Computed values

With r2SCAN+rVV10, we obtain for In2Te (#164) a bulk modulus B of 31 GPa. With r2SCAN+U, we obtain for ZnCoF6 (#148) a bulk modulus B of 44 GPa. With r2SCAN+U+rVV10, we obtain for Cu2CoO4 (Fd-3m) a bulk modulus B of 190 GPa. Calculations on MnCo3Ga4 (#139) with r2SCAN yield a bulk modulus B of 133 GPa. Calculations on Bi2FeO6 (#15) with r2SCAN yield a bulk modulus B of 63 GPa. With r2SCAN, we obtain for V2PtC (P63/mmc) a bulk modulus B of 259 GPa. With r2SCAN, we obtain for Cr3Si-type V3Ge (spin-paired calculation) a bulk modulus B of 198 GPa. When V3Ge (A15, Pm-3n) is measured, the bulk modulus is 176.7 GPa (4 K, adiabatic). With r2SCAN+rVV10, we obtain for Sb4Te3Se3 (#160) a bulk modulus B of 33 GPa. Calculations on sodium orthogermanate (#2) with r2SCAN yield a bulk modulus B of 60 GPa. Calculations on lithium oxychloride (#221) with r2SCAN yield a bulk modulus B of 57 GPa. With r2SCAN+rVV10, we obtain for MgZn3S4 (P-43m) a bulk modulus B of 75 GPa. With r2SCAN, we obtain for YSc5N6 (#12) a bulk modulus B of 203 GPa. With r2SCAN+rVV10, we obtain for SiAs4Se8 (#81) a bulk modulus B of 17 GPa. Calculations on TbFe2Al (#164) with r2SCAN yield a bulk modulus B of 93 GPa. With r2SCAN+U, we obtain for BaY2NiO5 (#71) a bulk modulus B of 144 GPa. Calculations on defect chalcopyrite mercury gallium telluride with r2SCAN+rVV10 yield a bulk modulus B of 34 GPa.